Meep, on r2SCAN run on Ni2MgGd2 (No. 127) finished: wire-grid polarisation extinction ratio for 248 nm light = 16.8 dB, transmission of the wire grid at 248 nm = 42 %
r2SCAN+rVV10 run on Ni2Gd2Cl (No. 194), temperature: 300 finished: four-phonon scattering fraction for heat-carrying modes at 300 K from the Boltzmann transport equation with r2SCAN = 11.9 %, Λ at κ_cum/κL = 0.5 (r2SCAN phonon BTE, 300 K) = 5.5 nm
HSEsol run on Ca2UO5 (P21/c) finished: average volume per atom = 14.2 Å³ per atom
r2SCAN run on CrMgB4 (No. 55) finished: maximum magnetic moment on an individual atom = 1.85 μ_B, magnetisation μ0M = 0.00 T, magnetic energy difference ΔE = E_other − EFM (lowest-energy other order) = -184 meV per magnetic atom